First-principles data

amorphous SiOCN with 11% H (modelled as Si40O40N18C10H14), one Ne atom, at one cell's lowest site, centred 2.91 Å from the nearest atom of the undisturbed glass, closest contact Ne to H 2.91 Å | rev-vdW-DF2 on r2SCAN+rVV10 geometries (remark: not checked against measurements; the glass is a bond-switching model) | E_sol (vs. free gas, < 0 if bound): -0.12 eV
dititanium nitride (Ti2N) (P4_2/mnm, No. 136), cobalt interstitial | RPBE on r2SCAN geometries (remark: not checked against measurements) | solution energy of Co relative to bulk Co: 2.76 eV